DFT results

DFT-r2SCAN run on amorphous InGaZnO_x (In/Ga/Zn molar ratio 5/1/3), O atom (neighbours Zn at 1.95 Å (which has 4 O), In at 2.10 Å (5 O), In at 2.20 Å (5 O), In at 2.37 Å (6 O); 1.8 Å from the defect) at an O vacancy (charge +2; the missing O was bonded to 2 In and 2 Zn; nearest metals Zn at 1.8 Å, Zn at 2.0 Å, In at 2.4 Å, In at 2.4 Å and Ga at 3.1 Å) (remark: such values missed their lab check; a learned potential made the glass; includes a lasting rearrangement of the glass; the sign means little, as η is near 1) finished: ¹⁷O quadrupolar coupling constant C_Q = -1.44 MHz, asymmetry parameter η of the electric field gradient tensor = 0.83
HSE06 on r2SCAN geometries run on Ga-Zn-O in the amorphous phase (Ga:Zn at. ratio 2:1), O atom (bonded to 3 Ga; 2.85 Å from the defect) at an O vacancy with one H 3.5 Å away (charge -1; as H on metal; the missing O was bonded to 2 Ga and 1 Zn; the metals nearest to the vacant site are Ga at 1.3 Å, Ga at 1.8 Å, Zn at 2.1 Å, Ga at 3.2 Å and Ga at 3.5 Å) (remark: such values missed their lab check; a learned potential made the glass; metals trap two of the electrons) finished: ¹⁷O quadrupolar coupling constant C_Q = 6.17 MHz
HSE06 on r2SCAN geometries run on amorphous InGaZnO_x (In/Ga/Zn molar ratio 1/4/1), O atom (bonded to 3 Ga; 3.02 Å from the defect) at interstitial H (charge +1; as a hydroxyl; nearest metals Ga at 2.4 Å, Ga at 2.4 Å, Ga at 2.8 Å, Zn at 2.9 Å and Ga at 3.0 Å) (remark: such values missed their lab check; a learned potential made the glass; the sign means little, as η is near 1) finished: ¹⁷O quadrupolar coupling constant C_Q = 3.42 MHz
LAK on r2SCAN geometries run on In-Ga-O in the amorphous phase (In:Ga at. ratio 1:2), O atom (bonded to 1 In and 2 Ga; 1.69 Å from the defect) at interstitial H (charge +1; as a hydroxyl; nearest metals Ga at 2.3 Å, In at 2.6 Å, In at 2.6 Å, Ga at 2.7 Å and Ga at 2.7 Å) (remark: such values missed their lab check; a learned potential made the glass) finished: ¹⁷O quadrupolar coupling constant C_Q = 3.59 MHz
DFT-r2SCAN run on amorphous InGaZnO_x (In/Ga/Zn molar ratio 1/1/4), O atom (of a hydroxyl; neighbours Zn at 2.04 Å (which has 4 O), Ga at 2.07 Å (5 O), Zn at 2.31 Å (4 O); H at 0.988 Å; 0.99 Å from the defect) at interstitial H (charge -1; as a hydroxyl; nearest metals Zn at 2.4 Å, Ga at 2.6 Å, Zn at 2.6 Å, Ga at 2.7 Å and Zn at 2.8 Å) (remark: such values missed their lab check; a learned potential made the glass; the structure isn't a minimum in HSE06; it may ionize in a larger cell; metals trap two of the electrons, and in HSE06 such forms are almost never as stable as charge +1; includes a lasting rearrangement of the glass) finished: ¹⁷O quadrupolar coupling constant C_Q = 5.06 MHz, asymmetry parameter η of the electric field gradient tensor = 0.73
HSE06 on r2SCAN geometries run on amorphous InGaZnO_x (In/Ga/Zn molar ratio 10/1/1), O atom (bonded to 2 In and 1 Ga; to 2 In, 1 Ga and 1 Zn without the defect; 3.08 Å from the defect) at an O vacancy with one H 2.6 Å away (charge -1; as H on metal; the missing O was bonded to 3 In; the metals nearest to the vacant site are In at 1.9 Å, In at 2.2 Å, In at 2.3 Å, In at 2.9 Å and Zn at 3.2 Å) (remark: such values missed their lab check; a learned potential made the glass; it may ionize in a larger cell; metals trap two of the electrons, and in HSE06 such forms are almost never as stable as charge +1) finished: ¹⁷O quadrupolar coupling constant C_Q = 4.36 MHz
HSE06 on r2SCAN geometries run on amorphous InGaZnO_x (In/Ga/Zn molar ratio 3/2/1), O atom (bonded to 2 In and 1 Ga; 2.73 Å from the defect) at an O vacancy (charge +2; the missing O was bonded to 4 In; nearest metals In at 2.3 Å, In at 2.4 Å, In at 2.6 Å, In at 2.7 Å and Ga at 3.3 Å) (remark: such values missed their lab check; a learned potential made the glass; the structure isn't a minimum in HSE06) finished: ¹⁷O quadrupolar coupling constant C_Q = 5.34 MHz
LAK on r2SCAN geometries run on amorphous In-Ga-Zn oxide (In:Ga:Zn = 2:1:2), O atom (bonded to 2 In and 2 Zn; 2.83 Å from the defect) at an O vacancy holding one H (charge +1; as H on metal; the missing O was bonded to 2 Ga and 1 Zn; nearest metals Ga at 1.7 Å, Zn at 2.1 Å, Ga at 2.8 Å, Zn at 2.9 Å and In at 3.4 Å) (remark: such values missed their lab check; a learned potential made the glass; includes a lasting rearrangement of the glass) finished: ¹⁷O quadrupolar coupling constant C_Q = -1.95 MHz
LAK on r2SCAN geometries run on amorphous InGaZnO_x (In/Ga/Zn molar ratio 1/3/2), O atom (bonded to 2 Ga and 1 Zn at 1.82 to 1.99 Å), defect-free, melt-quenched sample 6 (remark: such values missed their lab check; a learned potential made the glass) finished: ¹⁷O quadrupolar coupling constant C_Q = -4.31 MHz
LAK on r2SCAN geometries run on amorphous InGaZnO_x (In/Ga/Zn molar ratio 1/2/1), O atom (neighbours Zn at 1.94 Å (which has 4 O), Ga at 1.99 Å (4 O), In at 2.10 Å (4 O), Zn at 2.11 Å (5 O); 2.41 Å from the defect) at an O vacancy (charge +2; the missing O was bonded to 1 In, 1 Ga and 1 Zn; nearest metals Zn at 2.5 Å, In at 2.8 Å, Ga at 2.9 Å, Ga at 3.2 Å and Zn at 3.3 Å) (remark: such values missed their lab check; a learned potential made the glass; the sign means little, as η is near 1) finished: ¹⁷O quadrupolar coupling constant C_Q = 1.75 MHz, asymmetry parameter η of the electric field gradient tensor = 0.81
r2SCAN with semicore states run on amorphous InGaZnO4 (cooled at 3 K/ps), O atom (bonded to 2 In and 2 Ga at 1.88 to 2.35 Å), defect-free, quenched sample 6 (remark: such values missed their lab check; a learned potential made the glass) finished: ¹⁷O quadrupolar coupling constant C_Q = 2.59 MHz
LAK on r2SCAN geometries run on In-Ga-O in the amorphous phase (In:Ga at. ratio 1:5), O atom (bonded to 1 In and 3 Ga at 1.87 to 2.19 Å), defect-free, melt-quenched sample 8 (remark: such values missed their lab check; a learned potential made the glass) finished: ¹⁷O quadrupolar coupling constant C_Q = -1.48 MHz
LAK on r2SCAN geometries run on In-Ga-O in the amorphous phase (In:Ga at. ratio 3:1), O atom (bonded to 3 In and 1 Ga; 3.47 Å from the defect) at an O vacancy holding one H (charge -1; as H on metal; the missing O was bonded to 4 In; nearest metals In at 1.7 Å, In at 2.3 Å, In at 2.4 Å, In at 2.7 Å and In at 3.2 Å) (remark: such values missed their lab check; a learned potential made the glass; it may ionize in a larger cell; metals trap two of the electrons, and in HSE06 such forms are almost never as stable as charge +1) finished: ¹⁷O quadrupolar coupling constant C_Q = -1.87 MHz
DFT-r2SCAN run on amorphous InGaZnO_x (In/Ga/Zn molar ratio 3/1/1), O atom (bonded to 3 In; 2.11 Å from the defect) at interstitial H (charge +1; as a hydroxyl; nearest metals Zn at 2.4 Å, In at 2.6 Å, In at 2.7 Å, In at 2.8 Å and In at 3.4 Å) (remark: such values missed their lab check; a learned potential made the glass) finished: ¹⁷O quadrupolar coupling constant C_Q = 3.24 MHz, asymmetry parameter η of the electric field gradient tensor = 0.69
HSE06 on r2SCAN geometries run on amorphous In-Ga-Zn oxide (In:Ga:Zn = 3:1:2), O atom (bonded to 2 In and 2 Zn; 3.64 Å from the defect) at an O vacancy with one H 2.8 Å away (charge -1; as H on metal; the missing O was bonded to 1 In, 1 Ga and 2 Zn; the metals nearest to the vacant site are Ga at 1.5 Å, In at 1.8 Å, Zn at 2.7 Å, Zn at 2.9 Å and Zn at 3.0 Å) (remark: such values missed their lab check; a learned potential made the glass; it may ionize in a larger cell; metals trap two of the electrons, and in HSE06 such forms are almost never as stable as charge +1; the sign means little, as η is near 1) finished: ¹⁷O quadrupolar coupling constant C_Q = 2.40 MHz
DFT-r2SCAN run on In-Zn-O in the amorphous phase (In:Zn at. ratio 2:1), O atom (bonded to 2 In and 2 Zn; 2.84 Å from the defect) at an O vacancy holding one H (charge +1; as H on metal; the missing O was bonded to 3 In; nearest metals In at 2.1 Å, In at 2.2 Å, In at 2.5 Å, Zn at 3.1 Å and Zn at 3.1 Å) (remark: such values missed their lab check; a learned potential made the glass) finished: ¹⁷O quadrupolar coupling constant C_Q = 2.90 MHz, asymmetry parameter η of the electric field gradient tensor = 0.65